tetragonal Co2Ga3Ni [No. 123]; PBEsol; density of states within about 0.4 eV of the Fermi level 0.546 states/eV per atom
Ni5AuSn6 [R-3], -2.25% biaxial strain in the (0001) plane; OFR2; density of states within about 0.4 eV of the Fermi level 0.477 states/eV per atom
trigonal NbO9Sn2Sr3 [No. 164], at the lattice parameters of Ba3NbSn2O9; r2SCAN; density of states within about 0.4 eV of the Fermi level 0.310 states/eV per atom
orthorhombic GaHfIr2 [No. 69]; PBEsol; density of states within about 0.4 eV of the Fermi level 0.236 states/eV per atom
ZrNbN2 [P4/mmm]; WC; density of states within about 0.4 eV of the Fermi level 0.448 states/eV per atom
tetragonal FeHfPt2 [No. 123]; rev-vdW-DF2; density of states within about 0.4 eV of the Fermi level 0.619 states/eV per atom; spin polarisation near the Fermi level -83.30 %; largest spin moment on one atom 2.089 μB
tetragonal AuIr4PdZn6 [No. 139]; BEEF-vdW; density of states within about 0.4 eV of the Fermi level 0.469 states/eV per atom
hcp elemental iron [No. 194]; r2SCAN; density of states within about 0.4 eV of the Fermi level 1.222 states/eV per atom; highest zone-centre vibration of the computed cell 345.6 cm⁻¹
orthorhombic AsIn2O8W [No. 65]; r2SCAN; density of states within about 0.4 eV of the Fermi level 0.117 states/eV per atom
tetragonal N6TiWZr4 [No. 99], at the lattice parameters of HfZr4TiN6; HSE06; density of states within about 0.4 eV of the Fermi level 0.364 states/eV per atom
orthorhombic Al2PbPtSr [No. 42]; rev-vdW-DF2; density of states within about 0.4 eV of the Fermi level 0.364 states/eV per atom
MnFe [P4/mmm]; LAK; density of states within about 0.4 eV of the Fermi level 1.484 states/eV per atom
orthorhombic Li4TaW5 [No. 65]; LDA; density of states within about 0.4 eV of the Fermi level 0.839 states/eV per atom
orthorhombic Co2HfIn [No. 71]; r2SCAN; density of states within about 0.4 eV of the Fermi level 0.629 states/eV per atom; spin polarisation near the Fermi level -5.14 %; highest zone-centre vibration of the computed cell 219.7 cm⁻¹; largest spin moment on one atom 0.885 μB
trigonal C6NbTa4V [No. 156]; PBEsol; density of states within about 0.4 eV of the Fermi level 0.362 states/eV per atom; shear modulus (Hill average) 221.9 GPa; Young's modulus (Hill average) 544.8 GPa; elastic constant C11 616.8 GPa; elastic constant C12 171.1 GPa; elastic constant C13 215.2 GPa
Sc8Zr2ZnHg [I4/mmm], +2% uniaxial strain along [110]; PBEsol; density of states within about 0.4 eV of the Fermi level 1.370 states/eV per atom; energy relative to the unstrained cell 1.941 meV/atom; uniaxial stress, positive in tension 1.330 GPa